Simulation summary

amorphous Si₃N₄ with 4.3 NH₂ and 4.3 NH per 100 Å² of surface, reaction [C5H7O2]* + HfI4 → I* + [C5H7O2]HfI3 at a full inhibitor layer of acetylacetone (enol) (bound by Hacac + NH2* → C5H7O2* + NH3; 3.4 per nm²), cell footprint 1.16 nm², gas pressure set to 10 Pa
functional: transition-state theory on rev-vdW-DF2//r2SCAN+rVV10
remark: not checked against measurements; a higher saddle may lie on the way; its edge-sharing tetrahedra may be unusually reactive; one patch of a glass that a learned potential made; the slab has a lower form; with estimated vibrations
common logarithm of the net per-site reaction rate in s⁻¹ at 150 °C, competition from other reactions ignored: -33.6
common logarithm of the net per-site reaction rate in s⁻¹ at 250 °C, competition from other reactions ignored: -27.7
common logarithm of the net per-site reaction rate in s⁻¹ at 350 °C, competition from other reactions ignored: -23.7

gaseous SnHEt3⁺, doublet, cation of: triethylhydridotin
functional: ωB97X-D3(BJ)
Hirshfeld atomic charge of Sn: 0.61 e
Hirshfeld charge q of the H atom bonded only to the central Sn: -0.05 e
least positive Hirshfeld charge on one ethyl ligand: 0.05 e
most positive Hirshfeld charge on one ethyl ligand: 0.34 e
net Hirshfeld spin population at the Sn site: 0.18
spin population (Hirshfeld) of the terminal hydrogen attached to the central tin: 0.01

gas-phase reaction SbH2(OH) → SbH + H2O
functional: transition-state theory on CCSD(T)//PBE0-D3(BJ)
remark: not checked against measurements; the products need a change of spin
log10 of the high-pressure-limit rate constant in s⁻¹ at 200 °C: -8.9
log10 of the high-pressure-limit rate constant in s⁻¹ at 300 °C: -4.9
log10 of the high-pressure-limit rate constant in s⁻¹ at 400 °C: -2.2

Ti adatom, Se side, on free-standing monolayer Janus 2H-WSSe
functional: rev-vdW-DF2
remark: such values missed their lab check
charge-state transition level (2+/+) referenced to the VBM: -0.38 eV
charge-state transition level (2+/+) under the CBM: 2.13 eV
CTL (+2/+1) w.r.t. vacuum: -6.02 eV

wurtzite GaN with Be on 16.7% of the cation sites and Sn on 16.7% of the cation sites, stress-free, one quasi-random Ga32Be8Sn8N48 cell, single domain
functional: r2SCAN
remark: not checked against measurements
piezoelectric coefficient e33: 0.80 C m⁻²
piezoelectric coefficient e31: -0.40 C m⁻²
piezoelectric coefficient e15: -0.24 C m⁻²
e31,f piezoelectric coefficient of a substrate-clamped film: -0.61 C m⁻²

the gas-phase ion-pair formation e⁻ + Zr(OMe)3(SMe) → Zr(OMe)2(SMe)⁺ + OCH3⁻ + e⁻
functional: B2GP-PLYP-D3(BJ)//ωB97X-D3(BJ)
remark: not checked against measurements
thermochemical threshold at 0 K: 9.45 eV

step in which adsorbed HCOOH and adsorbed Br react to give adsorbed HCOO and adsorbed HBr on Mo(110)
functional: optB88-vdW//rev-vdW-DF2
remark: not checked against measurements
energy of reaction with all species adsorbed separately: 1.45 eV

bare Cu(111), etch step XeF2(g) → F (on 3 Cu) + XeF (on 2 Cu) (XeF2 breaking its Xe-F bond), 0.88 nm² cell
functional: r2SCAN+rVV10
ZPE(product) − ZPE(separated reactants): -0.02 eV